YAl$_{3}$N$_{4}$ [#8], Ba dopant on an Al site (Ba$_\text{Al}$), ordered compound, not a random alloy, Wyckoff site 2a, 4 × N at d$_{avg}$ = 1.96 Å | HSE06 | distance from the Ba atom to its nearest neighbour, N (charge +1): 2.46 Å | displacement of the Ba atom from the lattice site (charge +1): 0.12 Å | distance from the Ba atom to its nearest neighbour, N (charge 0): 2.48 Å | displacement of the Ba atom from the lattice site (charge 0): 0.17 Å | distance from the Ba atom to its nearest neighbour, N (charge -1): 2.48 Å | displacement of the Ba atom from the lattice site (charge -1): 0.11 Å